BaCaY2S5 (P21/m) by r²SCAN → E_f -2.42 eV per atom
Ru₃O₈ (P2₁/c) by r²SCAN → E_f -0.94 eV per atom
Zn₃InBi₃ (C222) by r2SCAN+rVV10 → E_f 0.14 eV per atom
Sc₃Si₄Bi₃ (Pmm2) by r2SCAN+rVV10 → E_f -0.45 eV per atom
Ni₃SnTe₄ (P6₃/mmc) by r2SCAN+rVV10 → E_f -0.21 eV per atom
AgScMoO₅ (P6₃/mmc) by r²SCAN → E_f -2.28 eV per atom
tellurium dioxide (Pbcn) by r²SCAN → E_f -1.04 eV per atom; vs measured: TeO2 (P41212): formation enthalpy = -77.69 kcal/mol (298 K)
Ta₁₃Sn₃ (Pmmm) by r²SCAN → E_f -0.09 eV per atom
PdRu₂O₄ (P1) by r²SCAN → E_f -0.74 eV per atom
YHfGe₂N₅ (Pnma) by r²SCAN → E_f -0.95 eV per atom
SnIrTeSe₆ (P2/m) by r2SCAN+rVV10 → E_f -0.29 eV per atom
VBSeS3 (C2/m) by r2SCAN+rVV10 → E_f -0.65 eV per atom
LiCuMn₃Se₄ (P4̄3m) by HSE → E_f -0.98 eV per atom
zinc-blende mercuric selenide (F4̄3m) by r2SCAN+rVV10 → E_f -0.23 eV per atom; vs measured: formation enthalpy = -58.6 kJ/mol, or -0.304 eV/atom (sphalerite)
BiFeMoSbO₇ (Cc) by r2SCAN+rVV10 → E_f -1.70 eV per atom
MgZnBeO3 (P21) by r²SCAN → E_f -2.47 eV per atom
CoPd₅CuGaS₂ (C222) by GGA-PBEsol → E_f -0.30 eV per atom
Mn₄Fe₃Sb₃ (P3̄m1) by r2SCAN+rVV10 → E_f -0.04 eV per atom
AgNiFeHfO₅ (Pmn2₁) by r2SCAN+U → E_f -2.01 eV per atom
MnCu₂ (C2/m) by r²SCAN → E_f -0.03 eV per atom
BaGa₃SbO₅ (P1) by r²SCAN → E_f -2.02 eV per atom
PdB (P1) by r²SCAN → E_f -0.13 eV per atom
Nb₂Cr₄C₃ (Pnma) by r²SCAN → E_f -0.23 eV per atom
Ti2SeS2 (P21) by r2SCAN+rVV10 → E_f -1.58 eV per atom